| Crystal | Space group | System | Theory | Remark | Result |
|---|---|---|---|---|---|
| TiAl3-type Pt3V | - | biaxially strained by +2% in the (100) plane | r2SCAN meta-GGA | - | wavenumber of the lowest-lying optical phonon at the Brillouin zone centre (negative if imaginary) 99.27 cm^-1 |
| NbNi | P4/mmm | - | PET-OMat-S (machine-learned potential) | without LO-TO splitting | maximum zone-center phonon frequency (no LO-TO splitting) 233 cm^-1 |
| AlYO3 | Pmc2_1 | - | HSE06 hybrid DFT | - | calculated minimum direct band gap 6.108 eV |
| HfK2H6 | P-62m | - | DD-r2SCANH | - | calculated band gap E_g 6.12 eV |
| GaIn2AsSb2 | P3m1 | - | rev-vdW-DF2 | - | atomic volume 32.2 Å3/atom |
| GaZnNiRu | F-43m | - | HISS | - | calculated band gap E_g 0.00 eV |
| Rb3CsTeHI | Imm2 | [100], [010] shear strain component = +4.5% | DD-PBE0 | - | calculated minimum direct band gap 3.897 eV |
| ordered PbCdSe0.5Te1.5 | Pm | - | GGA-PBEsol | - | atomic volume 33.4 Å3/atom |